{"compound": "hexagonal boron nitride", "system": "N on the B site (N_B), at the measured lattice, charge +1, spin 1/2, about D3h symmetry, nucleus: B with 3 N at 1.45 Å, 3.63 Å from the atom with the most spin, mean of 6 alike", "method": "HSE06", "remark": "in a test radical the isotropic part was over 25% off the all-electron value", "principal ¹¹B hyperfine value (smallest in size) [MHz]": -0.37, "principal ¹¹B hyperfine value (middle in size) [MHz]": -0.40, "principal ¹¹B hyperfine value (largest in size) [MHz]": 0.84, "core-polarization part of the isotropic ¹¹B hyperfine coupling [MHz]": 0.00}